DFT results

VAu$_{2}$ (space group Cmcm, #63), biaxial ε$_{∥}$ = +2.4%, (010) plane | r2SCAN (remark: doubtful: the result may have an error that comes from the set-up or the analysis) | maximum local spin moment: 2.339 μ_B
TaTiNbW4Cr (space group R-3m), R-3m order with 100% unlike pairs | MACE-MPA-0 (machine-learned potential) | polycrystalline shear wave velocity: 2.568 km/s | θ$_{D}$ from the mean sound velocity: 339.2 K